Calculated properties

YScGaN3 (P3m1), neutral point defect V_N (next to 3 Ga and 3 Y), -3% biaxial (0001) strain, 24-atom supercell, elemental reference states | GGA-PBE | defect formation enthalpy ΔH_f 2.2 eV